Calculated properties

DFT-r2SCAN run on rhombohedral Sb (space group R-3m), Ge substituting for Sb, 1 in 32 finished: substitution energy = 0.30 eV
r2SCAN+rVV10 run on ScSbSeTe₂, lead incorporated on the antimony sublattice in a sheet, substitution level 1/7 (remark: doubtful: it includes the strain energy of another functional's geometry) finished: substitution energy = -0.81 eV